Interstitial O (1.2 Å outside the electrode's outer plane; nearest its centre are O at 0.0 Å, W at 2.0 Å and W at 2.1 Å) in a stack of amorphous SiO2 layer between (110)-oriented tungsten electrodes with an additional 1.8 oxygen atoms per square nanometre was studied in PBEsol on r2SCAN geometries (remark: atoms' shifts narrowly missed their lab check; one small model of the interface; the stack has a lower, rebuilt form), where its initial-state W 4f binding energy shift due to the defect, for a single atom 3.5 Å from the defect centre equals 0.01 eV, its initial-state W 4f binding energy shift due to the defect, for a single atom 3.6 Å from the defect centre equals -0.09 eV and its initial-state W 4f binding energy shift due to the defect, for a single atom 3.7 Å from the defect centre equals -0.01 eV.